Computed values

According to ωB97X-D3(BJ), the vapor-phase conversion of TiI4 and GeH3 into TiI3 and GeH3I by an abstraction mechanism has a Ti-I distance (reacting bond in the first reactant) of 2.49 Å, a Ti-I Mayer bond order (reacting bond in the first reactant) of 1.33 and a Hirshfeld charge on the Ti in the first reactant of 0.17 e.